Computed values

compound & symmetry & theory & C_abs/V of a small sphere in water (400–700 nm) [μm²/μm³] & C_abs/V of a small sphere in water (700–1350 nm) [μm²/μm³] \\
\hline
intermetallic VNi6Pt & P-6m2, no. 187 & r²SCAN & 11 & 3.2 \\
ScZrSe3 (scandium zirconium selenide) & C2/m, no. 12 & r²SCAN & 8.4 & 12 \\